intergranular diffusion of Mg along the Σ5 (001) twist grain boundary of fcc Cu was studied in RPBE (remark: the same calculation in r2SCAN missed its lab check; may depend on the cell's width), where its total activation energy for diffusion along [310] equals 0.72 eV, its total activation energy for diffusion along [-130] equals 0.91 eV, its activation energy in the easiest direction minus the bulk value equals -0.82 eV and its difference between grain-boundary and bulk activation energies plus segregation energy (lowest-barrier direction) equals -1.23 eV.

Within RPBE, Ti diffusion along the coincidence interface of Ir(111) with N-terminated TiN(111) (matched at 16:13 surface cells, rotated by 13.9°, TiN strained by 0.8% and 0.8%) (remark: the same calculation in r2SCAN missed its lab check; an idealized interface) is found to have a total activation energy for diffusion along [-101] of 2.19 eV, a total activation energy for diffusion along [1-21] of 2.19 eV, an activation energy in the easiest direction minus the bulk value of -1.97 eV and a difference between grain-boundary and bulk activation energies plus segregation energy (lowest-barrier direction) of -3.16 eV.

P diffusion along the coincidence interface of Mo(001) with TiN(001) (matched at 8:9 surface cells, rotated by 45°, TiN strained by -0.7% and -0.7%) was studied in RPBE (remark: the same calculation in r2SCAN missed its lab check; an idealized interface), where its total activation energy for diffusion along [010] equals 2.86 eV, its total activation energy for diffusion along [-100] equals 2.86 eV, its activation energy in the easiest direction minus the bulk value equals -0.76 eV and its difference between grain-boundary and bulk activation energies plus segregation energy (lowest-barrier direction) equals -3.17 eV.

boundary diffusion of F in hcp Ru along the (10-11)[1-210] symmetric tilt boundary was studied in RPBE (remark: the same calculation in r2SCAN missed its lab check), where its total activation energy for diffusion along [1-210] equals 1.27 eV, its total activation energy for diffusion along [10-1-2] equals 2.47 eV, its activation energy in the easiest direction minus the bulk value equals -0.68 eV and its difference between grain-boundary and bulk activation energies plus segregation energy (lowest-barrier direction) equals -1.38 eV.